Computed values

1. reaction Ir(C2H4)2(acac)* + O* → Ir(CH3C(O)CC(CH3)O)(C2H4)2* + OH* on Ir(211), acac: acetylacetonate: rev-vdW-DF2 (remark: this method missed its lab check) activation barrier from the separately adsorbed reactants 1.64 eV
2. the reaction Ru(acac)3* + H* → Ru(acac)2* + Hacac* on Ru/Si-terminated CsCl-type RuSi(110), Hacac: acetylacetone (enol), acac: acetylacetonate: rev-vdW-DF2 (remark: this method missed its lab check; the path may rise further; only an estimate, as no saddle converged) activation barrier from the separately adsorbed reactants 1.27 eV
3. reaction CH3C(C)CHCCH3* + O* → CH3C(C)CHCCH2* + OH* on the Ru(0001) surface: r2SCAN+rVV10//rev-vdW-DF2 (remark: the same calculation in rev-vdW-DF2 missed its lab check) activation barrier from the separately adsorbed reactants 1.55 eV
4. cyclo[CH(O)CH2CH2CHCHCH](ads) + O(ads) → cyclo[CH(O)CH2CHCHCHCH](ads) + OH(ads) on Rh(111): r2SCAN+rVV10//rev-vdW-DF2 (remark: the same calculation in rev-vdW-DF2 missed its lab check; the slab's lower magnetic state isn't used) activation barrier from the separately adsorbed reactants 1.42 eV
5. reaction CHCHCHCHCH* + O* → CHCHCCHCH* + OH* on the Mo(110) surface: RPBE//rev-vdW-DF2 activation barrier from the separately adsorbed reactants 1.51 eV
6. reaction 2 NH* → NH2* + N* on Mo/N-terminated β-Mo2N(001): RPBE//rev-vdW-DF2 (remark: a much lower path may exist) activation barrier from the separately adsorbed reactants 1.99 eV
7. surface reaction RhCl(CO)2(ads) + H(ads) → Rh(CO)2(ads) + HCl(ads) on Al/Rh-terminated RhAl(110): optB88-vdW//rev-vdW-DF2 (remark: the same calculation in rev-vdW-DF2 missed its lab check; only an estimate, as no saddle converged) activation barrier from the separately adsorbed reactants 1.63 eV
8. surface reaction N2H4(ads) + Br(ads) → NH2NH(ads) + HBr(ads) on N/Ti-terminated TiN(100): r2SCAN+rVV10//rev-vdW-DF2 (remark: the same calculation in rev-vdW-DF2 missed its lab check; freeing the products takes more than this barrier; a lower minimum lies just before the saddle; only an estimate, as no saddle converged; a reactant or product has no intact minimum) activation barrier from the separately adsorbed reactants 1.64 eV